{"formula": "MgCoRhAl", "sg": "F-43m", "xc": "r²SCAN", "interband ε2 (0.5 eV)": 30, "interband ε2 (0.75 eV)": 29, "interband ε2 (1 eV)": 28, "interband ε2 (1.25 eV)": 31, "interband ε2 (1.5 eV)": 30, "interband ε2 (2 eV)": 24}
{"formula": "Cu₂RhLa₂", "sg": "C2/m, monoclinic", "xc": "r²SCAN", "interband ε2 (3 eV)": 14, "interband ε2 (5 eV)": 5.9}
{"formula": "Ag₆S₂F", "sg": "C2/m, monoclinic", "xc": "r²SCAN", "interband ε2 (0.5 eV)": 1.0, "interband ε2 (0.75 eV)": 1.4, "interband ε2 (1 eV)": 4.1, "interband ε2 (1.25 eV)": 5.6, "interband ε2 (1.5 eV)": 7.9, "interband ε2 (2 eV)": 7.0}
{"formula": "PtPdMg₆", "sg": "R3̄m, rhombohedral", "xc": "r²SCAN", "interband ε2 (3 eV)": 8.2, "interband ε2 (5 eV)": 2.9}
{"formula": "Ag₅PtSc₆", "sg": "Immm, orthorhombic", "xc": "r²SCAN", "interband ε2 (0.5 eV)": 81, "interband ε2 (0.75 eV)": 25, "interband ε2 (1 eV)": 13, "interband ε2 (1.25 eV)": 8.5, "interband ε2 (1.5 eV)": 8.4, "interband ε2 (2 eV)": 6.3}
{"formula": "ZnPt₃Ni₂", "sg": "P4/mmm, tetragonal", "xc": "r²SCAN", "interband ε2 (0.5 eV)": 88, "interband ε2 (0.75 eV)": 51, "interband ε2 (1 eV)": 35, "interband ε2 (1.25 eV)": 30, "interband ε2 (1.5 eV)": 26, "interband ε2 (2 eV)": 21}
{"formula": "YBa₂O₄", "sg": "I4/mmm, tetragonal", "xc": "r²SCAN", "interband ε2 (0.5 eV)": 8.6, "interband ε2 (0.75 eV)": 7.7, "interband ε2 (1 eV)": 11, "interband ε2 (1.25 eV)": 7.8, "interband ε2 (1.5 eV)": 2.0, "interband ε2 (2 eV)": 0.13}
{"formula": "RuAl2", "sg": "I4/mmm", "xc": "r²SCAN", "interband ε2 (3 eV)": 24, "interband ε2 (5 eV)": 14}
{"formula": "InScLa", "sg": "P4/nmm, tetragonal", "xc": "r²SCAN", "interband ε2 (0.5 eV)": 34, "interband ε2 (0.75 eV)": 28, "interband ε2 (1 eV)": 30, "interband ε2 (1.25 eV)": 31, "interband ε2 (1.5 eV)": 23, "interband ε2 (2 eV)": 18}
{"formula": "Ga₁₂Ir₆Ca", "sg": "R3̄m, rhombohedral", "xc": "r²SCAN", "interband ε2 (3 eV)": 13, "interband ε2 (5 eV)": 12}
{"formula": "RuSrN₃", "sg": "P2/m, monoclinic", "xc": "r²SCAN", "interband ε2 (3 eV)": 6.5, "interband ε2 (5 eV)": 4.4}
{"formula": "Sn₃Ga₂Mg₄", "sg": "P1̄, triclinic", "xc": "r²SCAN", "interband ε2 (3 eV)": 11, "interband ε2 (5 eV)": 3.2}
{"formula": "SrLaZn2", "sg": "P4/mmm", "xc": "r²SCAN", "interband ε2 (3 eV)": 5.7, "interband ε2 (5 eV)": 4.6}
{"formula": "CoFe₃Hf₂", "sg": "R3̄m, rhombohedral", "xc": "r²SCAN", "interband ε2 (3 eV)": 17, "interband ε2 (5 eV)": 8.1}
{"formula": "CuWTa₂", "sg": "P4/mmm, tetragonal", "xc": "r²SCAN", "interband ε2 (0.5 eV)": 47, "interband ε2 (0.75 eV)": 31, "interband ε2 (1 eV)": 29, "interband ε2 (1.25 eV)": 32, "interband ε2 (1.5 eV)": 32, "interband ε2 (2 eV)": 25}
{"formula": "K2YHfS4", "sg": "P2/m", "xc": "r²SCAN", "interband ε2 (0.5 eV)": 0.84, "interband ε2 (0.75 eV)": 2.3, "interband ε2 (1 eV)": 0.78, "interband ε2 (1.25 eV)": 0.19, "interband ε2 (1.5 eV)": 0.11, "interband ε2 (2 eV)": 0.16}